Computed values

| compound | space group | theory | density [g/cm³] | cohesive energy [eV/atom] | states at Fermi level [per eV per atom] |
|---|---|---|---|---|---|
| Mo<sub>4</sub>Fe<sub>4</sub>AlSi<sub>3</sub> (molybdenum iron aluminum silicide) | Pm | DFT-r2SCAN | 7.48 | 5.13 | 0.565 |